[r2SCAN] Sc5Si6 (P2/m), Mg substituting for Sc (site 2 of 3), 1 in 20: N(E) within ~0.4 eV of EF = 0.410 states/eV per atom
[HSE06] Si7C3 (I-4m2): N(E) within ~0.4 eV of EF = 0.065 states/eV per atom
[MS0] ZrNi4Ag (F-43m, cubic): N(E) within ~0.4 eV of EF = 0.617 states/eV per atom
[r2SCAN] Ti5Ni4Pd2Al (Imm2): cell volume per atom = 14 Å3/atom
[PET-OMat-S (machine-learned potential)] ordered SrNi2Mg2.5Zn0.5 (Cmmm, orthorhombic): Voigt–Reuss–Hill shear modulus = 28.23 GPa, Hill Young's modulus EH = 71.51 GPa, highest Γ-point phonon frequency of the simulation cell = 352.8 1/cm, polycrystalline Poisson's ratio ν (Hill average) = 0.266, polycrystalline longitudinal elastic wave velocity vl = 4.641 km s⁻¹, aggregate shear-wave velocity VS = 2.619 km s⁻¹
[HSE06] α-Ta2C, Ir-for-Ta substitution, 8.33% Ir doping: N(E) within ~0.4 eV of EF = 0.258 states/eV per atom
[HSE12] Ta3Nb3AsP5 (P1, triclinic): calculated gap between the highest occupied and lowest unoccupied levels = 0.000 eV
[r2SCAN] Hf5In (P-62m, hexagonal), (10-10) face, film 18.8 angstroms in thickness: specific surface energy = 2.2 J/m²